Within r²SCAN+rVV10, an F atom (bonded to B, and to W of the surface; one of 3 alike) of intact adsorbed BF3 on clean W(110) surface (surface coverage 0.88 nm⁻²) is found to have an interatomic distance between bonded F and B atoms of 1.41 Å, a r(F_ads–W_surf) of 2.32 Å and a height h above the top non-H atom of the adsorbate-free slab of 2.3 Å.